{"compound": "GaLaSi", "space_group": "P6₃/mmc", "method": "DFT (r2SCAN)", "DOS at the Fermi level [per eV per atom]": 0.26}
{"compound": "ScFeMgO₄", "space_group": "Imma", "method": "r2SCAN+U", "n-type DOS effective mass [mₑ]": 6.4, "electron effective density of states (Nc) at room temperature [per cm³]": 4.1e+20, "energy distance to the next-lowest conduction band with the same spin orientation [eV]": 0.05, "hole effective mass mh* [mₑ]": 2.8, "mdh* [mₑ]": 4.9, "VB effective density of states at room temperature [per cm³]": 2.7e+20}
{"compound": "Mg₂BiSbO₆", "space_group": "R3", "method": "hybrid DFT (HSE06)", "calculated lowest direct bandgap [eV]": 3.77, "calculated band gap including spin-orbit coupling [eV]": 3.36, "calculated SOC-corrected minimum direct gap [eV]": 3.50}
{"compound": "RbLiCoI4", "space_group": "P21/m", "method": "r2SCAN+U+rVV10", "net spin moment [μB/atom]": 0.00}